crystal; system; functional; remark; result
trimethylgallium molecule adsorbed on the bare (110) surface of In0.5Ga0.5As; not dissociated, surface concentration 0.69E14 cm-2; r2SCAN+rVV10; "the alloy is an ordered stand-in; at best metastable, as a reacted form is lower in r2SCAN+rVV10"; "d_min(Ga_ads-As_surf) 2.63 Å; largest Δd(Ga-C) on adsorption 0.096 Å"
antipolar orthorhombic (Pbca) ZrO2 with Dy on 12.5% of the cation sites and compensating vacancies on 3.12% of the O sites; stress-free, one quasi-random Zr28Dy4O62 cell; r2SCAN+rVV10; -; "mean qB(Dy) 2.20 e; mean qB(Zr) 2.68 e; mean qB(O) -1.35 e"